{"compound": "trigonal CrMo7N8", "space_group": "P3m1, trigonal", "method": "BLYP", "remark": "doubtful: the average over energy may be far from the value at the Fermi level itself, and can even change the other way", "electronic DOS in a window of about ±0.4 eV centered on the Fermi energy [states/eV per atom]": 0.457}
{"compound": "rhombohedral BiSbSeTe2", "space_group": "R3m, rhombohedral", "system": "at a pressure of 1.5 GPa", "method": "PET-MAD-S 1.6+D3(BJ) (machine-learned potential)", "lowest optical-branch frequency at the BZ center (negative for an imaginary mode) [cm^-1]": 43.84}
{"compound": "tetragonal AlFe2Mn", "space_group": "I4/mmm, tetragonal", "method": "GGA-PBEsol", "remark": "doubtful: the gap is so narrow that the bands may be crossed or inverted", "theoretical E_gap [eV]": 0.03}
{"compound": "trigonal Co2Ni3Pd", "space_group": "P3m1, trigonal", "system": "biaxial ε∥ = -3%, (0001) plane", "method": "GGA-PBEsol", "electronic DOS in a window of about ±0.2 eV centered on the Fermi energy [states/eV per atom]": 1.137, "spin polarization near EF [%]": -70.97, "largest local spin magnetic moment μ_spin [μ_B]": 1.720, "elastic strain energy [meV atom⁻¹]": 33.03, "average in-plane normal stress (+ tensile, − compressive) [GPa]": -16.92}
{"compound": "orthorhombic CdO4Sn2Zn", "space_group": "Imm2, orthorhombic", "method": "MACE-MPA-0+D3(BJ) (machine-learned potential)", "lowest optical-branch frequency at the BZ center (negative for an imaginary mode) [cm^-1]": -35.90}
{"compound": "hexagonal HfN2Ta", "space_group": "P-6m2, hexagonal", "method": "SevenNet-0 (machine-learned potential)", "cell volume per atom [Å³ per atom]": 11.1}
{"compound": "orthorhombic GeO8Si3", "space_group": "Immm, orthorhombic", "system": "biaxial ε∥ = -0.75%, (001) plane", "method": "GGA-PBEsol", "distance from Ge to its farthest first-shell neighbor [Å]": 1.885, "lattice strain perpendicular to the (001) planes [%]": 0.231}
{"compound": "hexagonal CoCsF9Zn3", "space_group": "P-6c2, hexagonal", "method": "PBE+U", "E_f [eV/atom]": -2.60}
{"compound": "Ca2TiSnO6", "space_group": "P4/mmm", "method": "MACE-MPA-0 (machine-learned potential)", "second-order elastic constant C44 [GPa]": 82.16}
{"compound": "antiperovskite Fe3GaN", "space_group": "Pm-3m", "system": "spins alternating (111) planes", "method": "GGA-PBE", "theoretical E_gap [eV]": 0.00}
{"compound": "tetragonal Ca2HfO6Zr", "space_group": "P4/mmm, tetragonal", "method": "GGA-PBE", "E_f [eV/atom]": -3.14}
{"compound": "orthorhombic FeGe2LaPd", "space_group": "F222, orthorhombic", "system": "ε_biax = -2.4% in the (001) plane, all other strains zero", "method": "r²SCAN", "electronic DOS in a window of about ±0.4 eV centered on the Fermi energy [states/eV per atom]": 0.558, "largest local spin magnetic moment μ_spin [μ_B]": 2.717}